Calculated properties

At the PBE+D3(BJ) level, the (11-20) surface of GeSi2C2Sn [P3m1] (7.0 Å film) (remark: doubtful: it includes the strain energy of another functional's geometry) shows a surface energy of 1.16 J/m2.